First-principles data

DFT-r2SCAN predicts that LaCuTeS (P21/c) has a mass per unit volume of 6.33 g/cm^3, an energy relative to competing phases of -10 meV atom⁻¹ and a cohesive energy of 4.77 eV atom⁻¹.